compound & space group & method & number of electrons in occupied 3d states per Cu atom & occupied Cu 3d band centre relative to EF [eV] & number of electrons in occupied 3p states per Al atom & occupied Al 3p band centre relative to EF [eV] \\
\hline
Ca2Cu7Al12 & P-3 & r2SCAN & 9.7 & -3.94 & 2.4 & -3.57 \\